First-principles data

one V atom on free-standing pristine monolayer 1T-PtSe2 by rev-vdW-DF2 on r2SCAN+rVV10 geometries (remark: the same calculation in r2SCAN+rVV10 missed its lab check; at its deepest site the atom has taken the place of one Pt, which it pushed off) -> binding energy at the most stable site, relative to the free atom (positive = bound) 4.52 eV
elemental ruthenium (P63/mmc), Ti on one Ru site paired with Cl displaced from the center of a second, vacant Ru site, supercell of 96 sites, pair distance 3.71 Å, ideal sites 4.27 Å apart, 3 shared host neighbours, Cl with 3 neighbouring Ru by RPBE on rescaled r2SCAN geometries (remark: the same calculation in r2SCAN missed its lab check on indium's pairs in Cu and Ag; may include binding to the vacancy beside Cl) -> E_b (positive if bound) -0.030 eV
nickel monosilicide (Pnma), C_Ni–N_Ni defect pair, with both C and N off-center,, MnP prototype, 96-site cell, d(C–N) = 5.17 Å vs 4.08 Å between their ideal sites, no host neighbors in common, coordination 4 Si + 1 Ni for C and 3 Si + 1 Ni for N by PBEsol on rescaled r2SCAN geometries (remark: not checked against measurements; may include binding to the vacancies beside the guests; the interaction reaches far, so further shells and periodic images may matter) -> E_b (positive if bound) 0.145 eV
elemental rhodium (Fm-3m), Al_Rh-N_i pair, supercell of 108 sites, pair distance 4.27 Å, 1 shared host neighbour, N with 6 neighbouring Rh by r2SCAN (remark: not checked against measurements) -> E_b (positive if bound) 0.069 eV